Calculated properties

a single molybdenum adatom on aluminum (111) subjected to 3% in-plane biaxial compression was studied in r2SCAN+rVV10 (remark: the adatom is metastable, as it's lower once it enters or rearranges the surface; functionals disagree on its spin), where its nearest Al neighbor distance at the minimum-energy binding site equals 2.30 Å, its adatom height at the lowest-energy site, relative to the outermost atom of the clean surface equals 1.59 Å and its absolute Hirshfeld spin moment of the adatom at its most stable site equals 1.32 μB.